First-principles data

[PW91] Na3OCl (Pm-3m), Se substituting for Cl, 1 in 8 (remark: doubtful: it includes the strain energy of another functional's geometry): energy of substitution = 2.29 eV
[DFT (r2SCAN)] D0a NbNi3, substitutional tantalum on the niobium site, 1 in 8 (remark: doubtful: it includes the strain energy of another functional's geometry): energy of substitution = -0.21 eV
[DFT (r2SCAN)] tetragonal TiNbCo6 (P4/mmm, No. 123), substitutional tantalum on the niobium site, 1 in 4: energy of substitution = -0.24 eV
[rev-vdW-DF2] RbCsPtI6 (F-43m), Sr substituting for Rb, 1 in 4 (remark: doubtful): energy of substitution = -1.15 eV